Computed values

DFT-r2SCAN run on Ta5W4Ru, slab model of the (110) surface, thickness ≈ 9 Å, Cu substituted for the outermost Ru finished: work function = 4.83 eV